Calculated properties

DFT-HSE06 gives Si on P's site in InAl3P4 in P-43m (an ordered alloy) (remark: not checked against measurements) a spectral width of the emission at T = 300 K (e⁻ capture, initial q = 0) of 0.33 eV.
RPBE on r2SCAN geometries gives the recoil ejection of GeF from the surface of F/Ge(100) at a coverage of 9.4 nm⁻² (substrate initially bare with p(2×2) buckled dimers) (GeF kicked as a whole normal to and out of the surface, 2 Ge-Ge and 2 Ge-F bonds to the surface, Ge lying 1.73 Å below the top atom, 1.28 nm² lateral cell, 0 K) (remark: the same calculation in r2SCAN missed its lab check on differences between elements' cohesive energies; may be of another electronic state than r2SCAN's) a ΔE for removal of neutral GeF to infinity (all atoms frozen) of 3.87 eV.
HSE06+rVV10 on r2SCAN+rVV10 geometries predicts that one Sr atom on suspended single-layer 1H-MoSe₂ with a vacancy cluster of one Mo plus three nearest-neighbour Se atoms, cut from the top face (adsorbed from above, 77-atom sheet supercell) has a HOMO energy relative to the vacuum level on the atom's side of -4.69 eV and a lowest unoccupied molecular orbital (LUMO) energy with respect to the vacuum on the atom's side of the sheet of -3.87 eV.
HSE06-D3(BJ)//r2SCAN+rVV10 predicts that the reaction Hf* + 4 F* + 3 Sn(acac)2(g) → Hf vacancy + HfF(acac)3(g) + 3 SnF(acac)(g) at a top Hf atom (originally bonded to 6 F) on HfOF₂ (amorphous) (1.39 nm² supercell) (remark: r2SCAN+rVV10 missed its lab check on which materials etch; one site of one small amorphous model) has a total reaction energy per atom removed of 1.62 eV.
LC-ωPBE-D3(BJ)/SMD//B3LYP-D4 gives Si–O bond cleavage in Si(OH)₂F-OSiH₃ (a cluster model of SiO₂) by HF₂⁻ in aqueous solution (extra explicit waters: 6, etchant: 1 M, mechanism: associative) (remark: this method missed its lab check) a free energy of the pre-reaction complex with respect to the isolated reactants at 25 °C of 13.4 kJ mol⁻¹, a G(TS1) − G(separated reactants) for Si–F formation at 25 °C of 38.5 kJ mol⁻¹, a Gibbs energy change from the separated reactants to the first intermediate (adduct) at 25 °C of 13.5 kJ mol⁻¹, a ΔG(IM2) relative to isolated reactants (adduct, T = 25 °C) of 32.5 kJ mol⁻¹, a ΔG‡ for Si-O bond cleavage via TS3 measured from the separated reactants at 25 °C of 37.6 kJ mol⁻¹ and a product-complex free energy at 25 °C, referenced to the free reactants of 13.4 kJ mol⁻¹.
r2SCAN+rVV10 gives a free-standing rutile (P42/mnm) SnO₂(110) slab with 6 cation layers (2×1 cell, bare, 1 Ge_Sn per 43 Å² cell, dopants in the outermost cation layer) (remark: not checked against measurements) a solution energy (taking up rutile GeO2 and giving off rutile SnO2) of 0.416 eV per Ge and a change in the vacuum level difference across the slab relative to the undoped slab (surface closer to the dopants minus surface farther away) of 0.22 eV.
DFT-PBEsol gives the band of the antisymmetric Si-O stretch of O bonded to two Si (one mode per cell) at the reacting site before the step Si-O-H* + HfCl4 → Si-O-HfCl3* + HCl (earlier: SiCl4 binds at O-H and loses Cl as HCl, then H2O replaces the grafted group's Cl with OH, releasing HCl (three times)) on (101) surface of α-cristobalite SiO₂ with 4.9 Q³ silanols/nm² (1.6 nm² surface cell) (remark: not checked against measurements; rough, from few k-points) an infrared band strength per cell, summed over the two in-plane axes of 160 km/mol.
PBEsol ΔSCF on r2SCAN+rVV10 geometries gives an N atom (in C2H6N; bonded to 2 C, and to 2 Zn of the surface) of the adsorbed product of the step Zr(NMe2)4 → Zr(NMe2)3* + NMe2* on pristine (10-10)-oriented slab of wurtzite-phase ZnO (θ = 0.75 nm⁻²) (remark: not checked against measurements; the product may have lower forms) a N 1s core-electron binding energy shift (ΔCEBE) from N attached to 2 C and one Zr in gaseous Zr(N(CH3)2)4 of 0.34 eV.
binary-encounter-Bethe (BEB) theory on G0W0 levels//ωB97X-D3(BJ) predicts that gaseous SiCpH2 (name: (cyclopentadienyl)dihydridosilicon) (remark: not checked against measurements) has an electron kinetic energy at the ionisation cross-section peak (E_peak) of 66 eV.
harmonic transition-state theory on RPBE//rev-vdW-DF2 predicts that the reaction Cu(hfac)(vtms)* → Cu(vtms)* + hfac* on Al-terminated θ-CuAl2(001) precovered with 13.7 H per nm² (1.83 nm² cell, hfac: hexafluoroacetylacetonate, vtms: vinyltrimethylsilane, SiC5H12) (remark: the surface itself rearranges; the layer rearranges into a higher form than its reference, and a lower one may exist; it may split as it lands; may include a further rebuilding of the surface; may be too fast, as any rise to the separated fragments isn't counted) has a base-10 logarithm of the forward reaction rate constant in s⁻¹ at 200 °C of 12.9, a base-10 logarithm of the forward reaction rate constant in s⁻¹ at 300 °C of 12.9 and a base-10 logarithm of the forward reaction rate constant in s⁻¹ at 400 °C of 12.9.
optB88-vdW//rev-vdW-DF2 predicts that the reaction Ru(CH2CHCHCH2)(PhEt)(g) + 32/3 O3(g) → Ru(s) + 12 CO2(g) + 8 H2O(g) (PhEt: ethylbenzene) (remark: this method missed its lab check, putting depositions too far uphill) has an E_elec(products) − E_elec(reactants) of -81.43 eV, a thermodynamic driving force as ΔG of reaction at 200 °C, each gas at 1 bar of -86.53 eV, a thermodynamic driving force as ΔG of reaction at 300 °C, each gas at 1 bar of -87.68 eV and a thermodynamic driving force as ΔG of reaction at 400 °C, each gas at 1 bar of -88.82 eV.
DD-r2SCAN predicts that Ga on Ti's site in rutile TiO2 in P42/mnm (net spin 2 μB at charge +1 and 1 μB at charge 0) (remark: depends on the cell's size; the host itself traps this carrier about as well) has a (0/+) charge transition level above the VBM of 0.36 eV and a donor ionization energy (0/+) of 3.11 eV.
r2SCAN+rVV10 predicts that Hf in place of Zn at the 180° domain wall on (21-30) in wurtzite ZnO (an IDB* with a kink every 2½ cells, whose step moves those kinks, charge +2, one defect per 89 Å² of wall) (remark: not checked against measurements; uncorrected for its images' field, which can attract the wall) has a defect binding energy at the domain wall, where positive values favour binding of 0.301 eV and an absolute domain-to-domain energy difference of the defect of 0.001 eV.
DFT-r2SCAN predicts that an O atom (bonded to 5 In; 3.00 Å from the defect) at an O vacancy (charge 0; the missing O was bonded to 3 In and 2 Zn; nearest metals In at 1.5 Å, In at 2.3 Å, In at 2.4 Å, Zn at 2.4 Å and Zn at 2.5 Å) in a-InGaZnO (In:Ga:Zn = 4:1:1) (remark: such values missed their lab check; a learned potential made the glass) has a ¹⁷O QCC (C_Q) of 0.92 MHz and an asymmetry parameter of the nuclear quadrupole interaction of 0.74.
r2SCAN-D4//ωB97X-D3(BJ) gives the gas-phase reaction Nb(CH₃)₃Cl₂ + CH₃OH → Nb(CH₃O)(CH₃)₂Cl₂ + CH₄ (remark: the same calculation in ωB97M-V missed its lab check on activation energies) an enthalpy barrier at 298 K with respect to the free reactants on the singlet potential energy surface of 18.0 kJ mol⁻¹.
PBEsol ΔSCF on r2SCAN+rVV10 geometries gives an O atom (in CHO2; bonded to C, and to La of the surface; accepting 3 H bonds from O) of reacted HCOOH (split into CHO2 (on La) and H (on O)) on hydroxylated h-La₂O₃(0001) with 10.0 OH nm⁻² (θ = 0.83 nm⁻²) (remark: its lab check passed, but had no case like this; one of several forms of this termination; the surface is metastable, as it has a lower form; other products may be lower; a little less sure, as it converged slowly) an O 1s binding energy (referenced to the vacuum level of the adsorbate-free surface, calibrated to one measured line) of 535.29 eV.